monoclinic Cs₃RbK₂H₆ (C2/m) by r2SCAN+rVV10 -> hole mass (at 25° from [10−1]) 0.63 m_e, hole mass (along b) 1.2 m_e, hole mass (at 17° from [101]) 1.5 m_e
orthorhombic Sr₈Pd₃Ag₂ (Cmmm) by r2SCAN -> absorption of a small sphere in water (400 to 700 nm) 47 μm²/μm³, absorption of a small sphere in water (700 to 1350 nm) 6.8 μm²/μm³
tetragonal Mn₄N₃ (I4/mmm) by HSE06 -> calculated band gap 0.0 eV
Cu3ZnF8 (Cm) by r2SCAN+U -> magnetic moment 0.0 μB/atom
orthorhombic La₈RhAl₂ (Immm) by r2SCAN -> states at the Fermi level 0.98 per eV per atom
SrCoRhO6 (P1) by r2SCAN+U shifted to the HSE06 gap -> refractive index at 589 nm (at 17° from a) 3.02, refractive index at 589 nm (at 19° from c) 3.17, refractive index at 589 nm (at 37° from b) 4.01
Cs3Rb2OsO6 (C2/m) by HSE06 -> sizes of the largest moments within atomic spheres (Os) 0.42 μB
tetragonal Sc₂MgRh₄Ga (P4/mmm) by r2SCAN -> reflectance (450 nm) 42 %, reflectance (550 nm) 45 %, reflectance (633 nm) 60 %, reflectance (650 nm) 61 %